We ran PBEsol on RuNiSi4 [R-3m] (at 2.5 GPa) and found that its unit-cell edge length a is 3.840 angstrom, its c is 19.32 angstrom, its crystal density is 5.496 g/cc and its average nearest-neighbor distance is 2.339 angstrom. When CrPt2CoO4 [C2/m] (-1.5% biaxial strain in the (001) plane) is calculated with PBEsol (remark: doubtful), the near-Fermi-level density of states (DOS, window half-width ≈ 0.2 eV) is 0.160 states/eV per atom, the spin polarisation near the Fermi level is -6.96 %, the largest on-site spin moment is 2.663 μ_B and the energy relative to the unstrained structure is 6.687 meV/atom. When Ag6ZnSi [Pmm2] (+2.25% biaxial strain in the (001) plane, other dimensions held) is calculated with PBE, the near-Fermi-level density of states (DOS, window half-width ≈ 0.2 eV) is 0.260 states/eV per atom, the energy relative to the unstrained structure is 10.45 meV/atom and the average of the two in-plane principal stresses (tension taken as positive) is 4.027 GPa. When tetragonal ordered Cd0.5Zn0.5O [P-4m2, #115] (in the MgZnO2 lattice) is calculated with MACE-MPA-0 (machine-learned potential), the elastic constant C11 is 255.7 GPa, the elastic constant C12 is 205.5 GPa, the elastic constant C13 is 226.1 GPa, the elastic constant C33 is 209.0 GPa and the elastic constant C44 is 0.77 GPa. We ran r2SCAN on tetragonal NbZr3O8 [I4/mmm, #139] (P = 3 GPa) and found that its near-Fermi-level density of states (DOS, window half-width ≈ 0.4 eV) is 0.336 states/eV per atom. When Ca2BiNbO6 [Pmm2] is calculated with revTPSS (remark: doubtful), the effective mass of electrons is 2.25 m_0. We ran PW91 on Nb3Sn [Pm-3m] (-1.5% biaxial strain in the (111) plane, other dimensions held) (remark: doubtful) and found that its mean magnitude of the group velocity on the Fermi surface is 3.041 10⁵ m/s. We ran PBEsol on monoclinic Hf2Nb2CN3 [Pm, #6] and found that its calculated Eg is 0.00 eV. When orthorhombic MgTiGeO5 [Amm2, #38] ((010) biaxial strain, ε = +1.2%) is calculated with PBEsol, the effective mass of electrons is 1.01 m_0. We ran PET-OMat-S (machine-learned potential) on trigonal ordered CdS0.25Se0.5Te0.25 [P3m1, #156] (+1.5% biaxial strain in (0001), no Poisson relaxation) and found that its energy relative to the unstrained structure is 4.029 meV/atom and its average of the two in-plane principal stresses (tension taken as positive) is 1.360 GPa. When tetragonal CaZrO3 [P4mm, #99] (in the PbZrO3 lattice) is calculated with PBEsol, the calculated Eg is 3.12 eV. When orthorhombic W2MoO9 [Cmmm, #65] ((001) biaxial strain, ε = +3.6%) is calculated with HSE06@PBE, the calculated Eg is 1.82 eV. We ran PBE on cubic ZrO2 [Fm-3m, #225] and found that its effective mass of electrons is 0.79 m_0. When tetragonal HfCoNiSi2 [I-4m2, #119] is calculated with PET-OMat-S (machine-learned potential), the elastic constant C44 is 96.59 GPa, the Poisson's ratio (Voigt–Reuss–Hill average) is 0.302, the longitudinal sound speed in the polycrystalline material is 5.750 km s⁻¹, the transverse acoustic velocity vT in polycrystalline form is 3.063 km s⁻¹ and the Debye temperature from elastic wave velocities is 428.6 K. We ran PBE0 on normal spinel Mg2TiO4 [Fd-3m, #227] and found that its calculated Eg is 6.98 eV. When cubic ZrIn3N4 [Pm-3m, #221] is calculated with r2SCAN, the near-Fermi-level density of states (DOS, window half-width ≈ 0.2 eV) is 0.275 states/eV per atom.